First-principles data

SnHf3Se6Te2, Br substituting for Te (Br_Te) (next to 3 Hf) in a sheet, 1 in 6 by r2SCAN+rVV10 (remark: doubtful) => work function 5.41 eV